Crystal & Symmetry & Case & Method & Result \\
\hline
Na$_2$YBiSe$_4$ & P2/m, no. 10 & - & GGA-PBEsol & calculated band-gap energy 1.63 eV \\
B4N3As & P3m1 & +2.4% biaxial strain in the (0001) plane, other dimensions held & r²SCAN & room-temperature resistivity 76.2 μΩ·cm \\
Rh$_2$AgIn & P4/mmm, no. 123 & with the lattice vectors of Rh$_2$ZnIn & HSE & calculated band-gap energy 0.00 eV \\
Zr$_3$In$_2$Ga & P4/mmm, no. 123 & - & GGA-PBEsol & electronic DOS in a window of about ±0.2 eV centered on the Fermi energy 0.723 states/eV per atom; Hill shear modulus 52.85 GPa; E$_{VRH}$ 136.3 GPa; single-crystal elastic constant C11 168.2 GPa; single-crystal elastic constant C12 72.63 GPa; single-crystal elastic constant C13 82.58 GPa \\
MoZn3 & Pmm2 & - & PBEsol+DMFT & largest paramagnetic-state d-shell local moment at long times 0.147 μ_B; largest equal-time local magnetic moment of any d shell 1.756 μ_B; m*/m$_{band}$ 1.127 \\
Sr$_3$Be$_3$Sb$_2$AsH$_3$ & R3, no. 146 & - & r²SCAN & atomic volume 18.2 A^3/atom \\
Ca$_3$BAsO$_3$ & P6$_3$/mmc, no. 194 & - & r²SCAN & hole conductivity effective mass (directional harmonic mean) 0.830 m_e \\
MoW2 & Cmme & on the lattice of TaW2 & GGA-PBEsol & room-temperature resistivity 7.1 μΩ·cm \\